Simulation summary

- Sc2InN in Cmcm, neutral In vacancy: r²SCAN vacancy-induced change in total magnetic moment -0.33 μB
- CuTaO$_{3}$ in R$\bar{3}$c, V$_\text{O}^{×}$: r²SCAN vacancy-induced change in total magnetic moment 0.00 μB
- Ga$_{3}$AlN$_{4}$ in Pm, V$_\text{Ga}^{×}$: r²SCAN vacancy-induced change in total magnetic moment 3 μB
- ScAsS in P4/nmm, V$_\text{S}^{×}$: r²SCAN vacancy-induced change in total magnetic moment 0.00 μB